First-principles data

## Hf4CN (Cmmm), (010) face, 3.8 Å thick
GGA-PBEsol results
γ_surf: 2.32 J/m2

## W-Pd-Cu compound WPd5Cu4 (P4/mmm), (110) face, 3.9 Å thick
PET-MAD-S 1.6 (machine-learned potential) results
γ_surf: 1.91 J/m2

## SnGe7C2 (I-4m2), (100) surface, 3.7 Å film
HISS results
remark: doubtful: it includes the strain energy of another functional's geometry
γ_surf: 0.76 J/m2

## Be-Ru compound Be2Ru (P63/mmc), (10-10) face, 3.7 Å thick
GGA-PBEsol results
γ_surf: 3.21 J/m2

## Au-Cu-Zn compound Au2CuZn4 (R-3m), (0001) face, 13.6 Å thick
GGA-PBEsol results
γ_surf: 0.94 J/m2

## MoSi2 (molybdenum silicide) (Pnma), (001) face, 8.4 Å thick
BLYP results
remark: doubtful: it includes the strain energy of another functional's geometry
γ_surf: 2.05 J/m2

## CaPt2GaSi (calcium platinum gallium silicide) (P4/nmm), (100) face, 6.2 Å thick
TM results
remark: doubtful: it includes the strain energy of another functional's geometry
γ_surf: 1.30 J/m2

## CdGeTeO6 (P312), (11-20) face, 5.1 Å thick
GGA-PBEsol results
γ_surf: 1.21 J/m2

## Al2WO6 (P-31m), (11-20) surface, 9.5 Å film
LDA results
remark: doubtful: it includes the strain energy of another functional's geometry
γ_surf: 1.79 J/m2

## IrZn2Ge (iridium zinc germanide) (P63/mmc), (0001) face, 8.2 Å thick
rev-vdW-DF2 results
remark: doubtful: it includes the strain energy of another functional's geometry
γ_surf: 1.34 J/m2

## Mg2CdSe2Te (Cmc21), (100) face, 19.6 Å thick
PET-OMAD-S (machine-learned potential) results
γ_surf: 0.42 J/m2

## CdZnS2 (Pna21), (010) surface, 11.9 Å film
HSE results
γ_surf: 0.39 J/m2